Pt (Fm-3m), freestanding 1.18-nm-thick (100)-oriented thin film, 6 ML, T = 300 K, I ∥ [001] | DFT-PBEsol (remark: not checked against measurements) | ballistic conductance per unit width: 24.0 G₀/nm | ballistic conductance normalised to cross-sectional area: 1.58 ×10¹⁵ S/m² | area-normalized ballistic conductance relative to bulk: 0.724 | conductivity ratio σ/σ_bulk assuming equal, constant relaxation times: 0.521
gas-phase reaction Zr(NMe2)(OMe)3 → Zr(NMe2)(OMe)2 + OMe | a collision-limit estimate on PBE0-D3(BJ) (remark: not checked against measurements) | log10(k∞,max/s⁻¹) at 200 °C: -30.4 | log10(k∞,max/s⁻¹) at 300 °C: -21.7 | log10(k∞,max/s⁻¹) at 400 °C: -15.6
gaseous Si(OEt)2, name: diethoxosilicon | ωB97M-V//ωB97X-D3(BJ) | Si 3s contribution to the hole orbital after ionisation without geometry relaxation: 39 % | Si 3p contribution to the hole orbital after ionisation without geometry relaxation: 28 % | O 2p contribution to the hole orbital after ionisation without geometry relaxation: 23 % | C 2p contribution to the hole orbital after ionisation without geometry relaxation: 4 % | r_rms of the orbital vacated on vertical ionisation: 1.7 Å
AlN (P63mc), ordered alloy with B on 1 of 8 Al sites, wurtzite structure, neutral Al7BN8 cell of symmetry P3m1, in tension along [0001], other stresses relaxed | DFT-r2SCAN (remark: not checked against measurements; earlier instabilities weren't tested) | Δσ_ideal/σ_ideal(pure host): -34.9 %